Computed values

At the r²SCAN+rVV10 level, Cs$_{2}$Po (Fm$\bar{3}$m) shows a mean electron effective mass of 0.31 electron masses.
At the r²SCAN level, AlSnO(BO$_{3}$) (Pnma) shows a volume of 11.4 Å³ per atom.
At the r²SCAN+U level, NiPdV$_{2}$O$_{8}$ (P$\bar{3}$m1) shows a mean Bader basin volume (Ni) of 9.0 Å³, a mean Bader basin volume (Pd) of 11.1 Å³, a mean Bader basin volume (V) of 8.0 Å³ and a mean Bader basin volume (O) of 14.0 Å³.
At the r²SCAN level, Ti$_{4}$VS$_{8}$ (R$\bar{3}$m) shows an electrons per atom (filled shells, Ti 3d) of 2.7, a band centre from the Fermi level (filled shells, Ti 3d) of -3.54 eV, an electrons per atom (filled shells, V 3d) of 3.8, a band centre from the Fermi level (filled shells, V 3d) of -1.99 eV, an electrons per atom (filled shells, S 3p) of 4.6 and a band centre from the Fermi level (filled shells, S 3p) of -3.92 eV.